Zn6S5Te in C2, (100) surface, 5.8 Å film
functional: LDA
remark: doubtful: it includes the strain energy of another functional's geometry
surface energy: 0.64 J/m²

(11-20)-oriented KZnP surface in P-6m2, 6.0 Å slab
functional: r2SCAN
surface energy: 0.62 J/m²

(010)-oriented WVO4 surface in Pbcn, 16.6 Å slab
functional: HSE06
remark: not the ground state; doubtful: it includes the strain energy of another functional's geometry
surface energy: 0.87 J/m²

(001)-oriented Sc2N surface in I4_1/amd, 7.1 Å slab
functional: LDA
remark: doubtful: it includes the strain energy of another functional's geometry
surface energy: 1.59 J/m²

(100)-oriented BaCa2Au2 surface in I4/mmm, 7.2 Å slab
functional: r2SCAN
surface energy: 0.52 J/m²

(010)-oriented Fe2CoNi3 surface in Cmmm, 15.7 Å slab
functional: HSE06
remark: doubtful: it includes the strain energy of another functional's geometry
surface energy: 2.31 J/m²

(100)-oriented Ga8Sn surface in I4/mmm, 8.7 Å slab
functional: PET-MAD-S 1.6 (machine-learned potential)
surface energy: 0.33 J/m²

L12 Ni3Ge in Pm-3m, (311) surface, 6.4 Å film
functional: PET-OMat-S (machine-learned potential)
surface energy: 1.99 J/m²

La6RhCo2 in P-31m, (11-20) surface, 13.9 Å film
functional: r2SCAN
surface energy: 0.85 J/m²

(111)-oriented fluorite-type neptunium dihydride surface, 8.9 Å slab
functional: CHGNet 0.3.0 (machine-learned potential)
remark: not the ground state
surface energy: 0.64 J/m²

(10-10)-oriented Mg3La3PdIn2 surface in P-62m, 13.2 Å slab
functional: r2SCAN
surface energy: 1.03 J/m²

(110)-oriented MgAuIn surface in F-43m, 6.8 Å slab
functional: r2SCAN
surface energy: 0.89 J/m²